Calculated properties

* SrZn2Ti2O7 [Imm2]: r2SCAN Vzz at the Sr nucleus 3.59 ×10²¹ V/m², Sr quadrupolar asymmetry parameter ηQ 0.21, modulus of the strontium nuclear quadrupole coupling e²Qq/h 26.5 MHz, frequency of the uppermost Sr NQR line 4.40 MHz, Vzz at the Zn nucleus -4.46 ×10²¹ V/m², Zn quadrupolar asymmetry parameter ηQ 0.84